Computed values

Q: What does r2SCAN+U+rVV10 give for CoF2·2H2O (space group P-1)?
A: The magnetic moment is 0.00 μB/atom.

Q: What does r2SCAN+rVV10 give for C12H14N2O10U (space group P-1)?
A: The bulk/shear modulus ratio is 2.06, the longitudinal elastic wave velocity (v_l) is 3.00 km s⁻¹, the transverse wave speed c_T is 1.63 km s⁻¹, the mean acoustic wave velocity is 1.82 km s⁻¹, the Θ_D is 247 K and the glass limit of κ_lat is 0.72 W m-1 K-1.

Q: What does r2SCAN meta-GGA give for Sc2Pt3Ge2 (space group Pbam)?
A: The elastic stiffness constant C11 is 237 GPa, the elastic stiffness constant C12 is 116 GPa, the elastic stiffness constant C13 is 122 GPa, the elastic stiffness constant C22 is 298 GPa, the elastic stiffness constant C23 is 108 GPa and the elastic stiffness constant C33 is 261 GPa.

Task: estimate the r2SCAN+rVV10 result for C7H6BNO2 (space group P21/c).
Answer: effective mass of holes in the a direction 0.85 mₑ and effective mass of holes in the c direction 35 mₑ